Calculated properties

Task: estimate the r2SCAN+rVV10 result for GaAlPSb in Cm.
Answer: hole effective mass (harmonic mean over directions) 0.259 m_e

Task: estimate the r2SCAN meta-GGA result for Ta2V2C3 in C2/m.
Answer: lattice parameter a 10.32 Å, b 3.063 Å, unit cell dimension c 5.200 Å, ρ_calc 10.51 g/cm3, average nearest-neighbour interatomic distance 2.061 Å and β (conventional cell) 106.1 degrees